Calculated properties

monoclinic WSn2S4Se2 (C2/m) by rVV10 -> density 5.545 g/cm³, mean distance to the nearest neighbour 2.547 Å, lattice constant a 13.49 Å, lattice constant b 3.635 Å, lattice constant c 8.759 Å, β of the conventional cell 99.41 °
triclinic C38H52N2Te2 (P-1) by HSE06+D3 -> density 1.547 g/cm³, mean distance to the nearest neighbour 1.142 Å, lattice constant a 5.867 Å, lattice constant b 11.71 Å, lattice constant c 12.72 Å, mean distance from the Te site to its 2 nearest neighbours 2.067 Å
Ag2CuAl2 (I4/mmm) by DFT-r2SCAN -> density 7.163 g/cm³, mean distance to the nearest neighbour 2.664 Å, lattice constant a 3.354 Å, lattice constant c 13.74 Å, mean distance from the Al site to its 13 nearest neighbours 2.893 Å
orthorhombic Au4Cu3 (Immm) by DFT-r2SCAN -> density 15.48 g/cm³, mean distance to the nearest neighbour 2.685 Å, lattice constant a 2.821 Å, lattice constant b 3.553 Å, lattice constant c 20.94 Å, mean distance from the Cu site to its 12 nearest neighbours 2.765 Å
tetragonal LuNiSi (I41md) by DFT-PBEsol -> density 8.666 g/cm³, mean distance to the nearest neighbour 2.464 Å, lattice constant a 3.872 Å, lattice constant c 13.38 Å, mean distance from the Lu site to its 12 nearest neighbours 2.955 Å
orthorhombic HfZr3CN2 (Imm2) by DFT-r2SCAN -> density 8.322 g/cm³, mean distance to the nearest neighbour 2.250 Å, lattice constant a 4.585 Å, lattice constant b 4.587 Å, lattice constant c 9.340 Å, mean distance from the Zr site to its first shell of neighbours 2.303 Å
rhombohedral Ru3WGe4 (R3) by DFT-PBEsol -> density 11.22 g/cm³, mean distance to the nearest neighbour 2.452 Å, lattice constant a 6.890 Å, lattice constant c 8.396 Å, mean distance from the W site to its 13 nearest neighbours 2.782 Å
orthorhombic C3H20N4Se10 (Fmm2) by r2SCAN+D3(BJ) -> density 2.626 g/cm³, mean distance to the nearest neighbour 1.347 Å, lattice constant a 8.361 Å, lattice constant b 20.19 Å, lattice constant c 13.52 Å, mean distance from the Se site to its first shell of neighbours 1.730 Å
orthorhombic IrCuC4 (Cmmm) by DFT-r2SCAN -> density 7.760 g/cm³, mean distance to the nearest neighbour 1.954 Å, lattice constant a 6.516 Å, lattice constant b 6.530 Å, lattice constant c 3.056 Å, mean distance from the C site to its 3 nearest neighbours 1.991 Å
triclinic Ge2SSe3 (P-1) by r2SCAN+D3(BJ) -> density 5.095 g/cm³, mean distance to the nearest neighbour 2.480 Å, lattice constant a 6.545 Å, lattice constant b 7.084 Å, lattice constant c 7.087 Å, mean distance from the Ge site to its 6 nearest neighbours 2.515 Å
Ir3Ge7-type Mo3Sb7, +1% uniaxial strain along [001] by DFT-r2SCAN -> density 8.478 g/cm³, mean distance to the nearest neighbour 2.813 Å, shortest distance from Mo to its first shell of neighbours 2.799 Å, longest distance from Mo to its first shell of neighbours 3.089 Å, mean transverse strain -0.332 %
tetragonal CdSnTe2 (P4/mmm) by DFT-r2SCAN -> density 6.731 g/cm³, mean distance to the nearest neighbour 3.106 Å, lattice constant a 4.393 Å, lattice constant c 6.218 Å, mean distance from the Cd site to its 6 nearest neighbours 3.107 Å
PtV2SnS8 (P2/m) by rVV10 -> density 4.677 g/cm³, mean distance to the nearest neighbour 2.428 Å, lattice constant a 6.256 Å, lattice constant b 3.498 Å, lattice constant c 10.91 Å, β of the conventional cell 90.38 °
monoclinic C4Te6 (P21/c) by rVV10 -> density 4.913 g/cm³, mean distance to the nearest neighbour 1.936 Å, lattice constant a 6.885 Å, lattice constant b 7.234 Å, lattice constant c 11.39 Å, β of the conventional cell 104.2 °
hexagonal PtRe2Se2Te4 (P-6m2) by r2SCAN+rVV10 -> density 8.952 g/cm³, mean distance to the nearest neighbour 2.649 Å, lattice constant a 3.624 Å, lattice constant c 20.15 Å, mean distance from the Re site to its 6 nearest neighbours 2.697 Å
tetragonal ScTaCo (P4/nbm) by DFT-r2SCAN -> density 9.483 g/cm³, mean distance to the nearest neighbour 2.596 Å, lattice constant a 6.127 Å, lattice constant c 10.63 Å, mean distance from the Sc site to its 15 nearest neighbours 3.106 Å